{"compound": "amorphous In-Ga-Zn-O (In:Ga:Zn = 2:3:1)", "system": "O atom (bonded to 2 In and 2 Ga; 2.44 Å from the defect) at an O vacancy holding one H (charge +1; as H on metal; the missing O was bonded to 2 In and 2 Ga; nearest metals Ga at 1.9 Å, Ga at 2.4 Å, In at 2.4 Å, In at 2.8 Å and In at 3.4 Å)", "method": "r²SCAN", "remark": "such values missed their lab check; a learned potential made the glass", "oxygen-17 quadrupolar coupling C_Q [MHz]": 3.29, "electric field gradient asymmetry parameter": 0.70}
{"compound": "amorphous SiO2 of ordinary density, built by bond switching", "system": "one HCl molecule, at one cell's bottleneck, in a ring of 7 Si and 7 O atoms, centred 2.27 Å from the nearest atom of the undisturbed glass, closest contact H to O 1.92 Å", "method": "rev-vdW-DF2 on r2SCAN+rVV10 geometries", "remark": "not checked against measurements; the glass is a bond-switching model; the top is approximate, as no saddle converged", "ETS − E_gas for permeation (TS: highest point of the easiest path through the glass, gas: free-gas reference state) [eV]": 1.09, "diffusion barrier (highest point on the lowest-barrier path through the glass, relative to the lowest-energy site) [eV]": 1.35}